Ca2Rh3P [P4132] by DFT-r2SCAN => atomic volume 16.6 A^3/atom
Zr10Al3Sb3 [P-62m, no. 189] by DFT-r2SCAN => atomic volume 21.7 A^3/atom